intermetallic Ni5Pd3Cu4Sn4 (#47) / LDA / electronic density of states near the Fermi level (within about 0.4 eV) 0.545 states/eV per atom
scandium niobate (ScNbO4) (#15) / r²SCAN (remark: doubtful) / hole effective mass (harmonic mean over directions) 2.538 m_0
PtPd7Ge4Si4 (#8), far pair / SG4 / electronic density of states near the Fermi level (within about 0.4 eV) 0.272 states/eV per atom
intermetallic HfTa2Al2, (100) surface slab, about 11 Å thick (on the ordered crystal's own axes) / r²SCAN / electronic density of states near the Fermi level (within about 0.2 eV) 0.841 states/eV per atom
4H-cadmium(II) bromide, 2D slab, 2 layers / r2SCAN+D3(BJ) / energy of cleavage 0.2 J/m²
Fe2YBSi (#107) / PBEsol (remark: doubtful: it relaxed to a cell whose proportions differ from the given one's by over 8%; without LO-TO splitting) / highest optical phonon frequency at Γ 516 1/cm
intermetallic Mn2ZnGa (#225) / HSE06 / electronic density of states near the Fermi level (within about 0.2 eV) 0.298 states/eV per atom / spin polarisation near the Fermi level -39.21 % / maximum site-projected spin moment 4.060 μ_B
Sr4BiBr5 (C2/m), (100) surface, 9.2 Å film / PBEsol / E_surf 0.2 J/m²
Sr5Ge2Sb (#69), neutral Sb_Ge, 32-atom cell / rev-vdW-DF2 / electronic density of states near the Fermi level (within about 0.4 eV) 0.371 states/eV per atom
Hf2ZrS4Se2 (P3m1), Sb substituting for Se (next to 3 Hf), 1 in 8 / PET-OMat-S+D3(BJ) (machine-learned potential) / substitutional energy 2.5 eV
intermetallic MgLaAgIn (#216) / r²SCAN / formation energy -0.4 eV atom⁻¹
Cd2Cu4SiGeSe4Te4 (#1) / r²SCAN / hole effective mass (harmonic mean over directions) 0.167 m_0 / Cu2CdSiSe2Te2–Cu2CdGeSe2Te2 mixing energy (C2 endmembers as reference) 0.710 meV per atom
intermetallic Ru3RhPt (#156) / TM / electronic density of states near the Fermi level (within about 0.4 eV) 1.093 states/eV per atom
YSc5N6 (yttrium scandium nitride) (#123), Hf_Sc (site 2 of 3), 1 in 20 / MACE-MPA-0+D3(BJ) (machine-learned potential) / substitutional energy -0.6 eV
Ru2BiO6 (ruthenium bismuth oxide) (#162) / r²SCAN / cell parameter a 5.236 Å / lattice parameter c 4.753 Å
Pb4SeTe3 (#65), neutral V_Pb (next to 2 Se and 4 Te), 32-atom cell, from the pure elements / HSE06 (remark: doubtful: it includes the strain energy of another functional's geometry) / defect formation enthalpy ΔH_f 2.5 eV
intermetallic Ta2Nb5 (#12) / HSE06 / electronic density of states near the Fermi level (within about 0.4 eV) 1.095 states/eV per atom
SnGe4 (tin germanide) (#88) / r²SCAN / cell parameter a 9.251 Å / lattice parameter c 5.866 Å
fluorite-type platinum dialuminide, Sn_Pt, 1 in 16 / r2SCAN+rVV10 (remark: doubtful) / substitutional energy 2.8 eV
Sc2HfO5 (Cmcm) / TM (remark: doubtful: it includes the strain energy of another functional's geometry) / formation energy -3.6 eV atom⁻¹
stannite CZTSe, Bi_Cu, 1 in 10 / N12 / calculated ε(lowest unoccupied) − ε(highest occupied) 0.000 eV
K4AgCl5 (I4), (100) surface, 19.1 Å film / PBEsol (remark: doubtful: this method may have relaxed the cell to another structure than the given one) / valence band maximum below the vacuum level 5.0 eV
(010)-oriented Zn3Mg2SSe4 surface (#8), 6.0 Å film / HSE06 / valence band maximum below the vacuum level 6.5 eV
intermetallic RuIrCuAl (#99) / HSE06 / electronic density of states near the Fermi level (within about 0.2 eV) 0.552 states/eV per atom / mean Fermi velocity ⟨v_F⟩ 3.769 10⁵ m/s
CdPb3SSe3, 2D slab / HSE06 (remark: doubtful) / E_vac − E_CBM 3.2 eV
Mn2SnF6 (manganese tin fluoride) (#162) / MACE-MPA-0 (machine-learned potential) / average volume per atom 16 A^3/atom
RhCu5 (Cmmm), (100) surface, 5.5 Å film / r²SCAN / mean nearest-neighbour distance 2.497 Å / slab thickness between the outermost nuclei 3.815 Å / smallest interatomic separation 2.474 Å
V2Mo2S3Se5 (#6), Cr_Mo (next to 4 S and 2 Se), 1 in 4 / r²SCAN / spin polarisation near the Fermi level -26.02 % / maximum site-projected spin moment 2.102 μ_B
(010)-oriented Sc3PTe surface (#11), 7.8 Å film / LDA (remark: doubtful: it includes the strain energy of another functional's geometry) / E_surf 1.5 J/m²
intermetallic RhNi4CuAl6 (#38), neutral V_Ni (site 1 of 4), 24-atom cell, from the pure elements / r2SCAN-L (remark: doubtful: it includes the strain energy of another functional's geometry) / defect formation enthalpy ΔH_f 1.2 eV
lanthanum disilicate (La2Si2O7) (#12), (110)-oriented surface, 5.7 Å film / r²SCAN / E_vac − E_CBM 1.4 eV
intermetallic ScZnGa5 (#123), neutral Ga_i, 28-atom cell, from the pure elements / TM (remark: doubtful: it includes the strain energy of another functional's geometry) / defect formation enthalpy ΔH_f 0.2 eV